Compound & Case & Theory & Remark & Zn 2p3/2 binding energy shift relative to the substrate peak [eV] & Initial-state term of ΔE_B(Zn 2p3/2) relative to the substrate line [eV] \\
\hline
hydroxylated wurtzite ZnO(0001) with a bridging OH density of 5.6 × 10¹⁴ cm⁻² & surface Zn atom (bonded to 3 O, and to C and Zn of the adsorbate; 1.2 Å below the adsorbate-free surface's top heavy atom) beside intact adsorbed ZnEt2, coverage 0.92 per nm² & r2SCAN ΔSCF on r2SCAN+rVV10 geometries & its lab check passed, but had no case like this; the slab has an unscreened polarization field; the slab's own field lowers the top's lines by roughly 0.2 eV against the substrate's; at best metastable, as a reacted form is lower; a bond of the surface opens & 0.68 & 0.79 \\